Computed values

Q: What does Boltzmann equation in PET-MAD, on a structure that the potential relaxed and DFT didn't give for In5CuS8 [F-43m] (temperature: 300)?
A: The MLIP-BTE ⟨κ_lat⟩ at 300 K is 3.19 W/mK, the largest principal value of the lattice thermal conductivity tensor at 300 K (machine learning interatomic potential, phonon BTE) is 3.19 W/mK, the lattice thermal conductivity along the least conductive direction at 300 K (BTE, machine-learned potential) is 3.19 W/mK, the κ_L,max/κ_L,min at 300 K (MLIP, BTE) is 1.00, the MLIP-BTE average κ_lat at 300 K with no isotope scattering is 3.20 W/mK and the mean frequency-normalised phonon linewidth at 300 K from MLIP-based Boltzmann transport is 2.96 %.

Task: estimate the r²SCAN result for wurtz-kesterite copper zinc silicon sulfide.
Answer: BTE-calculated LTC along the a axis at 300 K using r2SCAN 6.72 W/mK, lattice thermal conductivity along the b axis at 300 K (BTE, r2SCAN) 5.69 W/mK, phonon thermal conductivity along the c axis at 300 K from r2SCAN Boltzmann transport calculations 6.21 W/mK, mean free path above which phonons carry half of the heat at 300 K (Boltzmann transport, r²SCAN) 181.7 nm, average lattice thermal conductivity κ_L at 300 K without isotope scattering (Boltzmann transport equation, r2SCAN) 6.12 W/mK and τ_4ph⁻¹/τ_tot⁻¹ for heat-carrying modes (r2SCAN-BTE, T = 300 K) 12.0 %

Q: What does r²SCAN give for Al2MgSiN4(110) [Pmn21]?
A: The surface formation energy is 2.14 J/m².

Task: estimate the r2SCAN+U result for MoRhCrO6 [P42nm].
Answer: B_0 234 GPa

Task: estimate the r²SCAN result for β-cadmium orthotellurate.
Answer: r2SCAN electronic dielectric constant 4.10

Q: What does r2SCANh give for Ti7La4Pb4O24 [P-43m]?
A: The calculated smallest valence-to-conduction band separation at the same k-point is 3.11 eV and the crystal density is 7.20 g/cm^3.

Task: estimate the phonons alone in r2SCAN, at 300 K result for BiY4NaTe4 [R-3m].
Answer: electron λ_mfp (300 K, r2SCAN) 5.0 nm

Task: estimate the r²SCAN result for the (100) surface of V2Mn5Co2Al3 [I-4m2].
Answer: surface formation energy 2.04 J/m²

Task: estimate the r²SCAN result for RhCa7 [R-3m] (without spin polarization).
Answer: formation energy -0.04 eV/atom

Q: What does Boltzmann equation in r2SCAN give for calcium hafnate [R3c]?
A: The fraction of the phonon thermal conductivity carried by interband tunneling at 300 K (r2SCAN BTE) is 4.43 %, the r2SCAN Boltzmann-transport lattice thermal conductivity anisotropy (highest/lowest direction) at 300 K is 1.02, the κ_lat along the lowest-conductivity axis (T = 300 K, BTE, r²SCAN) is 8.26 W/mK, the mean relative phonon linewidth at 300 K (BTE, r2SCAN) is 1.97 % and the r2SCAN direction-averaged lattice thermal conductivity κ_L at 300 K is 8.3 W/mK.

Q: What does Boltzmann equation in PET-MAD, on a structure that the potential relaxed and DFT didn't give for BeZnGeS4 [I-4] (temperature: 300, grain: 20)?
A: The MLIP-BTE ⟨κ_lat⟩ at 300 K is 14.61 W/mK, the largest principal value of the lattice thermal conductivity tensor at 300 K (machine learning interatomic potential, phonon BTE) is 14.77 W/mK, the lattice thermal conductivity along the least conductive direction at 300 K (BTE, machine-learned potential) is 14.27 W/mK, the κ_L,max/κ_L,min at 300 K (MLIP, BTE) is 1.04, the MLIP-BTE average κ_lat at 300 K with no isotope scattering is 15.36 W/mK and the mean frequency-normalised phonon linewidth at 300 K from MLIP-based Boltzmann transport is 0.80 %.

Q: What does r²SCAN give for TiCdN2(210) [Pna21]?
A: The surface formation energy is 1.65 J/m².